{"formula": "amorphous SiO2 surface with an OH density of 4.1 nm⁻²", "case": "reaction O-H* + HfCl4 → O-HfCl3* + HCl at a full inhibitor layer of tris(dimethylamino)(methyl)silane (bound by SiMe(NMe2)3 + H* → SiC5H15N2* + C2H7N; 1.4 per nm²), less one molecule per cell,, in-plane cell area 1.45 nm², pressure of the gas 10 Pa", "xc": "transition-state theory on HSE06-D3(BJ)//r²SCAN+rVV10", "remark": "not checked against measurements; one patch of a glass that a learned potential made; the slab has a lower form; with estimated vibrations", "log10 of the site-normalized net reaction rate in s⁻¹ at 150 °C, with competing channels neglected": 4.1, "log10 of the site-normalized net reaction rate in s⁻¹ at 250 °C, with competing channels neglected": 4.1, "log10 of the site-normalized net reaction rate in s⁻¹ at 350 °C, with competing channels neglected": 4.1}
{"formula": "clean TiN(100)", "case": "reaction RuO4 → RuO3* + O* at a full inhibitor layer of trimethoxy(phenyl)silane (bound by SiPh(OMe)3 → SiC8H11O2* + CH3O*; 1.1 per nm²), less one molecule per cell,, in-plane cell area 1.78 nm², pressure of the gas 10 Pa", "xc": "transition-state theory on optB88-vdW//r²SCAN+rVV10", "remark": "not checked against measurements; an unconfirmed saddle; other bonds change too; with estimated vibrations", "log10 of the site-normalized net reaction rate in s⁻¹ at 150 °C, with competing channels neglected": 4.3, "log10 of the site-normalized net reaction rate in s⁻¹ at 250 °C, with competing channels neglected": 4.3, "log10 of the site-normalized net reaction rate in s⁻¹ at 350 °C, with competing channels neglected": 4.2}
{"formula": "amorphous Al2O3 surface with an OH density of 7.2 nm⁻²", "case": "reaction O-H* + Hf(OtBu)4 → O-Hf(OtBu)3* + tBuOH (Hf(OtBu)4 = tetrakis(tert-butoxo)hafnium), in-plane cell area 2.22 nm², pressure of the gas 10 Pa", "xc": "transition-state theory on r²SCAN+rVV10", "remark": "this method missed its lab check on sticking probabilities; an approximate top, which may be no true saddle; includes a surface proton's move; one patch of a glass that a learned potential made; other bonds change too; the slab has a lower form", "log10 of the site-normalized net reaction rate in s⁻¹ at 150 °C, with competing channels neglected": 4.1, "log10 of the site-normalized net reaction rate in s⁻¹ at 250 °C, with competing channels neglected": 4.0, "log10 of the site-normalized net reaction rate in s⁻¹ at 350 °C, with competing channels neglected": 4.0, "log10 of the site-normalized net reaction rate in s⁻¹ at 450 °C, with competing channels neglected": 3.9}
{"formula": "bare Ru(0001) surface", "case": "reaction Hf(OtBu)4 → C16H35HfO4* + H* (by C-H scission; Hf(OtBu)4 = tetrakis(tert-butoxo)hafnium) at a full inhibitor layer of acetylacetone (enol) (bound by Hacac → C5H7O2* + ½ H2; 2.5 per nm²), less one molecule per cell,, in-plane cell area 1.57 nm², pressure of the gas 10 Pa", "xc": "transition-state theory on rev-vdW-DF2//r²SCAN+rVV10", "remark": "not checked against measurements; assumes that the H is carried off; with estimated vibrations", "log10 of the site-normalized net reaction rate in s⁻¹ at 150 °C, with competing channels neglected": -4.3, "log10 of the site-normalized net reaction rate in s⁻¹ at 250 °C, with competing channels neglected": -4.6, "log10 of the site-normalized net reaction rate in s⁻¹ at 350 °C, with competing channels neglected": -4.7}
{"formula": "bare Mo(110)", "case": "reaction Hf(MeCp)2Me(OMe) → Hf(MeCp)2(OMe)* + Me* (Hf(MeCp)2Me(OMe) = methoxo(methyl)bis(methylcyclopentadienyl)hafnium), 1.12 nm² cell, gas at 10 Pa", "xc": "transition-state theory on r²SCAN+rVV10", "remark": "this method missed its lab check on sticking probabilities; crowded by its periodic images; the adsorbed molecule has a nearly broken bond; with estimated vibrations", "log10 of the site-normalized net reaction rate in s⁻¹ at 150 °C, with competing channels neglected": 0.8, "log10 of the site-normalized net reaction rate in s⁻¹ at 250 °C, with competing channels neglected": 3.0, "log10 of the site-normalized net reaction rate in s⁻¹ at 350 °C, with competing channels neglected": 3.9, "log10 of the site-normalized net reaction rate in s⁻¹ at 450 °C, with competing channels neglected": 4.0}
{"formula": "a-Si3N4 with an areal density of 4.3 per nm² for NH2 and 4.3 per nm² for NH", "case": "reaction [C2H3O2]* + Mo(PhEt)2 → [C2H3O2]Mo(PhEt)* + PhEt (Mo(PhEt)2 = bis(ethylbenzene)molybdenum) at a full inhibitor layer of acetic acid (bound by AcOH + NH2* → C2H3O2* + NH3; 4.3 per nm²), less one molecule per cell,, in-plane cell area 1.16 nm², pressure of the gas 10 Pa", "xc": "transition-state theory on ωB97M-V//r²SCAN+rVV10", "remark": "not checked against measurements; from a constrained structure, not a true saddle; its edge-sharing tetrahedra may be unusually reactive; one patch of a glass that a learned potential made; the constraint may raise the top; the slab has a lower form; with estimated vibrations", "log10 of the site-normalized net reaction rate in s⁻¹ at 150 °C, with competing channels neglected": -15.9, "log10 of the site-normalized net reaction rate in s⁻¹ at 250 °C, with competing channels neglected": -13.3, "log10 of the site-normalized net reaction rate in s⁻¹ at 350 °C, with competing channels neglected": -11.6}
{"formula": "amorphous HfO2 surface with an OH density of 6.7 nm⁻²", "case": "reaction O-H* + Ru(C6H6)(chd) → O-Ru(C6H6)(chd·H)* (Ru(C6H6)(chd) = (benzene)(1,3-cyclohexadiene)ruthenium), in-plane cell area 1.19 nm², pressure of the gas 10 Pa", "xc": "transition-state theory on optB88-vdW//r²SCAN+rVV10", "remark": "r2SCAN+rVV10 missed its lab check on sticking probabilities; a lower path may exist; one patch of a glass that a learned potential made; the product can fall back, so it assumes a further step that takes 1 s", "log10 of the site-normalized net reaction rate in s⁻¹ at 150 °C, with competing channels neglected": -7.5, "log10 of the site-normalized net reaction rate in s⁻¹ at 250 °C, with competing channels neglected": -8.0, "log10 of the site-normalized net reaction rate in s⁻¹ at 350 °C, with competing channels neglected": -9.1, "log10 of the site-normalized net reaction rate in s⁻¹ at 450 °C, with competing channels neglected": -9.9}
{"formula": "wurtzite CoO(0001) with 5.7 bridging OH per nm² (a model of cobalt's native oxide)", "case": "reaction [C6H6N]* + HfCl4 → Cl* + [C6H6N]HfCl3* at a full inhibitor layer of aniline (bound by aniline + OH* → C6H6N* + H2O; 3.6 per nm²), less one molecule per cell,, 1.40 nm² cell, gas at 10 Pa", "xc": "transition-state theory on optB88-vdW//r²SCAN+rVV10", "remark": "not checked against measurements; no saddle was found; the product can fall back, so it assumes a further step that takes 1 s; the products lie above the transition state; this method nearly closes the oxide's gap; with estimated vibrations", "log10 of the site-normalized net reaction rate in s⁻¹ at 150 °C, with competing channels neglected": -6.6, "log10 of the site-normalized net reaction rate in s⁻¹ at 250 °C, with competing channels neglected": -5.1, "log10 of the site-normalized net reaction rate in s⁻¹ at 350 °C, with competing channels neglected": -4.1}
{"formula": "bare W(110)", "case": "reaction [C6H5N]H* + Mo(NMe2)4 → [C6H5N]Mo(NMe2)3* + HNMe2 (Mo(NMe2)4 = tetrakis(dimethylamido)molybdenum) at a full inhibitor layer of aniline (bound by aniline → C6H6N* + ½ H2; 2.0 per nm²), 1.48 nm² cell, gas at 10 Pa", "xc": "transition-state theory on rev-vdW-DF2//r²SCAN+rVV10", "remark": "not checked against measurements; with estimated vibrations", "log10 of the site-normalized net reaction rate in s⁻¹ at 150 °C, with competing channels neglected": -9.7, "log10 of the site-normalized net reaction rate in s⁻¹ at 250 °C, with competing channels neglected": -9.1, "log10 of the site-normalized net reaction rate in s⁻¹ at 350 °C, with competing channels neglected": -8.6}
{"formula": "amorphous WO3 with 4.1 OH per nm² (a model of tungsten's native oxide)", "case": "reaction [C5H13O2Si]* + Ru(tmm)(CO)3 → [C5H13O2Si]Ru(tmm)(CO)2* + CO (Ru(tmm)(CO)3 = tricarbonyl(trimethylenemethane)ruthenium) at a full inhibitor layer of trimethoxy(propyl)silane (bound by Si(nPr)(OMe)3 + H* → SiC5H13O2* + CH4O; 2.0 per nm²), 1.46 nm² cell, gas at 10 Pa", "xc": "transition-state theory on HSE06-D3(BJ)//r²SCAN+rVV10", "remark": "not checked against measurements; an unconfirmed saddle; one patch of a glass that a learned potential made; with estimated vibrations", "log10 of the site-normalized net reaction rate in s⁻¹ at 150 °C, with competing channels neglected": -18.7, "log10 of the site-normalized net reaction rate in s⁻¹ at 250 °C, with competing channels neglected": -15.3, "log10 of the site-normalized net reaction rate in s⁻¹ at 350 °C, with competing channels neglected": -12.9}
{"formula": "bare Cu(111) surface", "case": "reaction Hf(NEtMe)4 → C12H31HfN4* + H* (by C-H scission; Hf(NEtMe)4 = tetrakis(ethylmethylamido)hafnium) at a full inhibitor layer of butanethiol (bound by BuSH → C4H9S* + ½ H2; 6.1 per nm²), in-plane cell area 1.48 nm², pressure of the gas 10 Pa", "xc": "transition-state theory on rev-vdW-DF2//r²SCAN+rVV10", "remark": "not checked against measurements; a surface atom is drawn up, over an unknown barrier; from a constrained structure, not a true saddle; the final products' energy is unknown; with estimated vibrations", "log10 of the site-normalized net reaction rate in s⁻¹ at 150 °C, with competing channels neglected": -37.5, "log10 of the site-normalized net reaction rate in s⁻¹ at 250 °C, with competing channels neglected": -31.2, "log10 of the site-normalized net reaction rate in s⁻¹ at 350 °C, with competing channels neglected": -26.8}
{"formula": "bare Co(0001) surface", "case": "reaction [C2H3O2]* + Ru(tmm)(CO)3 → [C2H3O2]Ru(tmm)(CO)2* + CO (Ru(tmm)(CO)3 = tricarbonyl(trimethylenemethane)ruthenium) at a full inhibitor layer of acetic acid (bound by AcOH → C2H3O2* + ½ H2; 6.8 per nm²), less one molecule per cell,, in-plane cell area 1.47 nm², pressure of the gas 10 Pa", "xc": "transition-state theory on rev-vdW-DF2//r²SCAN+rVV10", "remark": "not checked against measurements; an upper limit; from a constrained structure, not a true saddle; the final products' energy is unknown; the true top may be higher; with estimated vibrations", "log10 of the site-normalized net reaction rate in s⁻¹ at 150 °C, with competing channels neglected": -16.2, "log10 of the site-normalized net reaction rate in s⁻¹ at 250 °C, with competing channels neglected": -13.4, "log10 of the site-normalized net reaction rate in s⁻¹ at 350 °C, with competing channels neglected": -11.4}
{"formula": "bare TiSi2(001) in the C54 phase", "case": "reaction HfCl4 → HfCl3* + Cl* at a full inhibitor layer of ethanol (bound by EtOH → C2H5O* + H*; 5.1 per nm²), less one molecule per cell,, in-plane cell area 1.57 nm², pressure of the gas 10 Pa", "xc": "transition-state theory on rev-vdW-DF2//r²SCAN+rVV10", "remark": "not checked against measurements; from a constrained structure, not a true saddle; the inhibitors move aside, over an unknown barrier; the product can fall back, so it assumes a further step that takes 1 s; the slab has a lower form; with estimated vibrations", "log10 of the site-normalized net reaction rate in s⁻¹ at 150 °C, with competing channels neglected": -3.3, "log10 of the site-normalized net reaction rate in s⁻¹ at 250 °C, with competing channels neglected": -5.3, "log10 of the site-normalized net reaction rate in s⁻¹ at 350 °C, with competing channels neglected": -6.6}
{"formula": "bare NiSi(010) slab cut from the Pnma cell with b as its shortest edge", "case": "reaction SiMe3(NMe2) → SiMe3* + NMe2* (SiMe3(NMe2) = (dimethylamino)trimethylsilane), in-plane cell area 1.13 nm², pressure of the gas 10 Pa", "xc": "transition-state theory on optB88-vdW//r²SCAN+rVV10", "remark": "r2SCAN+rVV10 missed its lab check on sticking probabilities; the product can fall back, so it assumes a further step that takes 1 s; the slab has a lower form", "log10 of the site-normalized net reaction rate in s⁻¹ at 150 °C, with competing channels neglected": -2.0, "log10 of the site-normalized net reaction rate in s⁻¹ at 250 °C, with competing channels neglected": -4.3, "log10 of the site-normalized net reaction rate in s⁻¹ at 350 °C, with competing channels neglected": -6.0, "log10 of the site-normalized net reaction rate in s⁻¹ at 450 °C, with competing channels neglected": -7.3}
{"formula": "Si(100)-(2×1) with H-Si-Si-H surface dimers (one H per dimer atom)", "case": "reaction H2 → H* + H* (opening one of the surface's Si-Si bonds), in-plane cell area 1.18 nm², pressure of the gas 10 Pa", "xc": "transition-state theory on ωB97M-V//r²SCAN+rVV10", "remark": "r2SCAN+rVV10 missed its lab check on barriers", "log10 of the site-normalized net reaction rate in s⁻¹ at 150 °C, with competing channels neglected": -28.5, "log10 of the site-normalized net reaction rate in s⁻¹ at 250 °C, with competing channels neglected": -22.5, "log10 of the site-normalized net reaction rate in s⁻¹ at 350 °C, with competing channels neglected": -18.3, "log10 of the site-normalized net reaction rate in s⁻¹ at 450 °C, with competing channels neglected": -15.3}